According to r2SCAN+rVV10, tetragonal In2S3 (001) on top of cubic Si (100) has an interfacial work of separation of 1.30 J/m2, a shortest interfacial contact distance of 2.15 Å and an interface dipole barrier of -0.180 eV.

At the HSE06 + spin-orbit coupling level, the GaAsSb (Sb content 25%)/GaAsSb (Sb content 43.75%) heterojunction, strained to GaAs (001) shows a conduction-band edge of GaAs0.5625Sb0.4375 above that of GaAs0.75Sb0.25 of 0.130 eV, a valence-band edge of GaAs0.75Sb0.25 above that of GaAs0.5625Sb0.4375 of -0.205 eV, a computed bandgap of GaAs0.75Sb0.25 of 0.941 eV and a computed bandgap of GaAs0.5625Sb0.4375 of 0.866 eV.

According to r2SCAN+rVV10, hexagonal Hf (0001) on top of tetragonal WO3 (001) has a shortest interfacial contact distance of 1.99 Å and an interface dipole barrier of -1.27 eV.

At the G0W0@r2SCAN (with r2SCAN's spin-orbit coupling added) level, benitoite-type BaSnSi3O9 shows a computed direct bandgap E_g,dir (G0W0 with SOC) of 7.36 eV and a smallest vertical gap minus band gap by single-shot GW including spin-orbit effects of 0.23 eV.

At the r2SCAN+rVV10 with HSE06 band edges level, rhombohedral Bi3Se4 (0001)/orthorhombic GeSe (001) (remark: this method failed a lab check: a barrier's change between two metals on one substrate) shows an n-type Schottky barrier of 0.911 eV and a p-type Schottky barrier of 0.421 eV.

According to r2SCAN+rVV10 with HSE06 band edges, F-43m ZnSe(110) on F-43m AlAs(110) has a valence-band edge of ZnSe above that of AlAs of -0.535 eV and a conduction-band edge of ZnSe above that of AlAs of -0.173 eV. As measured, the interface of ZnSe with AlAs has a valence band offset of 0.4 eV (AlAs's edge is the higher).

At the r2SCAN with hybrid band edges level, 4H-SiC covered by a-Hf0.5Ta0.5O1.93N0.21 (remark: a learned potential made the glass; this method failed a lab check: barrier for electrons) shows a conduction band offset (CBO, barrier for electrons) of 0.404 eV.

At the r2SCAN+rVV10 with HSE06 band edges level, hexagonal TaB2 (0001)/monoclinic AlGa3N4 (010) [wurtzite (11-20)] (remark: this method failed a lab check: a barrier's change between two metals on one substrate) shows an n-type Schottky barrier of 0.895 eV and a p-type Schottky barrier of 2.84 eV.

At the r2SCAN+rVV10 with HSE06 band edges level, the cubic Li3Sb (110)/cubic CdTe (110) heterojunction shows a valence-band edge of Li3Sb above that of CdTe of 1.06 eV and a conduction-band edge of Li3Sb above that of CdTe of 0.796 eV.

At the r2SCAN+rVV10 level, P4/nmm BiOF(001) on Fm-3m MgO(100) shows an interfacial work of separation of 0.625 J/m2, a shortest interfacial contact distance of 2.10 Å and an interface dipole barrier of 0.0854 eV.

At the r2SCAN level, the (111) surface plane of Heusler Cu2HfAl (Fm-3m, No. 225) shows a surface energy γ of 2.03 J/m2.

According to r2SCAN+rVV10 with HSE06 band edges, the rhombohedral Ga2O3 (01-12)/trigonal Rb2PtC2 (10-10) heterojunction has a valence-band edge of Ga2O3 above that of Rb2PtC2 of -4.69 eV and a conduction-band edge of Ga2O3 above that of Rb2PtC2 of -1.54 eV.

At the r2SCAN+rVV10 level, Pb(001) on HfSiO4(100) (zircon structure) shows an interfacial separation of 2.53 Å.

According to r2SCAN, a film of MnTa on a-HfO2 (remark: a learned potential made the glass; this method failed a lab check: effective work function on HfO₂) has an EWF of 3.84 eV.

At the r2SCAN+rVV10 level, Sn (100) on a TaN-terminated tungsten carbide-type TaN (10−11) substrate shows an interfacial work of separation of 2.01 J/m2, a min(W_sep, 2γ_metal) of 1.19 J/m2, a Young's contact angle of 0 deg and an interfacial separation of 2.25 Å.

At the r2SCAN+rVV10 level, trigonal Ta2N (10-10) on top of cubic BeS (110) shows a shortest interfacial contact distance of 1.67 Å and an interface dipole barrier of -0.341 eV.

According to r2SCAN+rVV10, ZrSSe on WS2 has a binding energy E_b of 15.7 meV Å⁻², an interlayer spacing of 3.36 Å and an interfacial dipole step ΔV of 0.0682 eV.

According to r2SCAN+rVV10, tetragonal InBi (001) on top of orthorhombic AlGaN2 (010) [wurtzite (10-10)] has a shortest interfacial contact distance of 2.50 Å and an interface dipole barrier of -0.365 eV.

At the r2SCAN+rVV10 with HSE06 band edges level, hexagonal Zr2InN (0001)/rhombohedral BaSiF6 (11-20) (remark: this method failed a lab check: a barrier's change between two metals on one substrate) shows an n-type Schottky barrier of 2.90 eV and a p-type Schottky barrier of 7.42 eV.

According to r2SCAN+rVV10 with HSE06 band edges, a vertical CaI2/GaS heterostructure of monolayers (remark: this method failed a lab check: barrier for holes) has a valence-band edge of GaS above that of CaI2 of 0.264 eV.

According to r2SCAN+rVV10, hexagonal Hf (0001) on top of cubic CaS (100) has a shortest interfacial contact distance of 2.63 Å and an interface dipole barrier of 2.07 eV.

According to r2SCAN+rVV10 with HSE06 band edges, P42/mnm RuO2(100) on R-3m KNdS2(10-14) (remark: this method failed a lab check: a barrier's change between two metals on one substrate; 4f levels left out) has an n-type Schottky barrier of 1.99 eV and a p-type Schottky barrier of 1.08 eV.

According to r2SCAN+rVV10 with HSE06 band edges, the cubic ZnTe (100)/tetragonal BiOF (001) heterojunction has a valence-band edge of ZnTe above that of BiOF of 3.40 eV and a conduction-band edge of ZnTe above that of BiOF of 1.23 eV.

According to r2SCAN+rVV10, R-3m Sb(0001) on Fm-3m Cu(100), fit 3 has an interfacial work of separation of 1.37 J/m2, a shortest interfacial contact distance of 2.48 Å and a ΔΦ (Sb relative to Cu) of -0.392 eV.

According to r2SCAN+rVV10, tetragonal CsN3 (112) on top of hexagonal MoTe2 (0001) has an interfacial work of separation of 0.264 J/m2, a shortest interfacial contact distance of 3.57 Å and an interface dipole barrier of -0.470 eV.

According to r2SCAN+rVV10 with HSE06 band edges, the cubic Li3Sb (110)/orthorhombic AgCd2GaS4 (100) heterojunction has a valence-band edge of Li3Sb above that of AgCd2GaS4 of 1.86 eV and a conduction-band edge of Li3Sb above that of AgCd2GaS4 of 0.667 eV.

At the r2SCAN+rVV10 level, cubic NiAl (110) on top of tetragonal BiOBr (001) (remark: this method failed a lab check: work of separation) shows an interfacial work of separation of 0.270 J/m2.

According to r2SCAN+rVV10 with HSE06 band edges, the orthorhombic MgNb2O6 (100)/orthorhombic AlGaN2 (100) [wurtzite (11-20)] heterojunction has a valence-band edge of MgNb2O6 above that of AlGaN2 of -3.02 eV and a conduction-band edge of MgNb2O6 above that of AlGaN2 of -2.23 eV.

At the r2SCAN+rVV10 level, orthorhombic AgCuS (010) on top of cubic LaAlO3 (110) shows an interfacial work of separation of 0.885 J/m2, a shortest interfacial contact distance of 2.10 Å and an interface dipole barrier of -0.0634 eV.

At the r2SCAN+rVV10 level, cubic MgCu2 (111) on top of hexagonal Mg (0001) shows an interfacial work of separation of 2.28 J/m2, a shortest interfacial contact distance of 2.50 Å and a ΔΦ (MgCu2 relative to Mg) of 0.704 eV.

According to r2SCAN+rVV10, cubic Ir (110) on top of tetragonal CuAlS2 (110) has a shortest interfacial contact distance of 2.25 Å and an interface dipole barrier of 0.398 eV.

At the r2SCAN+rVV10 with HSE06 band edges level, the cubic CaF2 (110)/monoclinic Y2SiO5 (20-1) heterojunction shows a valence-band edge of CaF2 above that of Y2SiO5 of -2.88 eV and a conduction-band edge of CaF2 above that of Y2SiO5 of 0.0516 eV.